Simulation summary

compound  case  theory  remark  ground-state QTAIM charge of W [e]  atoms-in-molecules (AIM) charge on W with the core vacancy present and its charge counted [e]
O(2×1)/W(110) with threefold-hollow adsorption at θ_O = 0.5  surface W atom (bonded to O and 10 W, and to N of the adsorbate; 1.0 Å below the adsorbate-free surface's top heavy atom; one of 2 alike) beside the adsorbed product of the step Hf(NMe2)4 → Hf(NMe2)3* + NMe2*, coverage 0.88 per nm²  r²SCAN on r²SCAN+rVV10 geometries  the product may have lower forms  0.45  -0.12